DFT results

Intact adsorbed BF3 on amorphous InGaZnO4 with 6.9 OH per nm² (coverage 0.86 per nm²) was studied in r2SCAN on r2SCAN+rVV10 geometries (remark: one small patch, and a learned potential made the glass; the surface is metastable, as it has a lower form; partly dissociated, with a bond stretched by over 18%; a bond of the surface opens), where its adsorbate-induced VL shift vs. the surface before adsorption equals 0.86 eV.